Q: What does GGA-PBEsol give for Co5W [Cmmm, No. 65]?
A: The net moment is 0.63 μB/atom.

Task: estimate the r²SCAN result for Al2CaSiO6 [Cc, No. 9] (remark: doubtful).
Answer: hole mass (harmonic mean over directions) 9.267 m_e

Q: What does AM05 give for BaTeH6 [C2]?
A: The hole mass (harmonic mean over directions) is 0.986 m_e.

Task: estimate the PET-OMat-S (machine-learned potential) result for Al2NiCuRh2 [Cmcm, No. 63].
Answer: volume 15.6 Å³/atom

Q: What does HSE give for LiCuAlGaSe4 [Aem2]?
A: The theoretical band gap is 1.67 eV.

Task: estimate the PET-OMAD-S (machine-learned potential) result for In3Al3As4Bi2 [Cm, No. 8].
Answer: volume 28.3 Å³/atom

Task: estimate the r2SCAN+D3(BJ) result for C16H14IN3Se2 [P1].
Answer: density 2.107 g/cm³, mean distance to the nearest neighbour 1.227 Å, lattice constant a 4.093 Å, lattice constant b 7.893 Å, lattice constant c 13.25 Å and mean distance from the Se site to its 2 nearest neighbours 1.921 Å

Q: What does LDA give for SnNb2Ba3O9 [P-3m1, No. 164] (+1% biaxial strain in the (10-10) plane)?
A: The density of states within about 0.4 eV of the Fermi level is 0.289 states/eV per atom.